First-principles data

We ran HISS on V_O + 2 H near the a-HfO2/a-In2O3 interface (a-In2O3 side of interface 1, d = 2.4 Å) (remark: one site in one model; a lower structure may be missing; not checked against measurements) and found that its binding energy against dissociation into 2 free H atoms (positive = bound), with charge +2 conserved is 5.17 eV and its energy required to remove 2 H as free atoms, with E_F at the CBM of amorphous In2O3 is 5.17 eV.
We ran DFT-HSE06 on V_In + 2 H near the a-Al2O3/a-In3GaZn2O8 interface (a-In3GaZn2O8 side of interface 1, d = 2.3 Å) (remark: one site in one model; not checked against measurements) and found that its binding energy against dissociation into 2 free H atoms (positive = bound), with charge 0 conserved is 8.28 eV.
We ran DFT-HSE06 on V_O + 2 H near the a-Al2O3/a-SiO2 interface (a-Al2O3 side of interface 1, d = 0.6 Å) (remark: one site in one model; includes a wider rearrangement of the stack; not checked against measurements) and found that its binding energy against dissociation into 2 free H atoms (positive = bound), with charge +1 conserved is 4.26 eV and its total binding energy with respect to 2 isolated H atoms (positive = stable), Fermi level at the middle of the a-Al2O3 band gap is 5.68 eV.
We ran DFT-r2SCAN on model 2 of an O vacancy with added 2 H near the a-SiO2/a-InGaZnO4 interface (a-SiO2 side of interface 2, d = 0.5 Å) (remark: one site in one model; includes a wider rearrangement of the stack; the passivant doesn't stay bonded at the defect; not checked against measurements) and found that its total detachment energy of 2 H to free atoms, Fermi level at the valence band edge of amorphous InGaZnO4 is 8.18 eV and its total binding energy with respect to 2 isolated H atoms (positive = stable), Fermi level at the middle of the a-InGaZnO4 band gap is 6.67 eV.